DFT results

- non-crystalline InGaZnO4, In atom (with a share of the trapped electrons; neighbours O at 2.11, 2.18, 2.49 and 2.52 Å; nearest metal Ga at 2.72 Å; 3.25 Å from the defect) at interstitial H (charge -1; as a hydroxyl; nearest metals Ga at 2.6 Å, Zn at 2.6 Å, Zn at 2.7 Å, In at 3.0 Å and Ga at 3.2 Å): HSE06 on r²SCAN geometries (remark: such values missed their lab check, which had only other elements; a learned potential made the glass; it may ionize in a larger cell; metals trap two of the electrons, and in HSE06 such forms are almost never as stable as charge +1; includes a lasting rearrangement of the glass) QCC C_Q for In-115 -399 MHz, EFG asymmetry parameter η 0.71